DFT results

Task: estimate the r2SCAN result for Ar solute at the Σ5(210)[001] STGB in bcc Mo (on the most open Mo site of the GB, 1 solute/0.89 nm²) (remark: this method missed its lab check).
Answer: ΔE_seg (bulk Mo substitutional reference, negative = exothermic segregation) -1.90 eV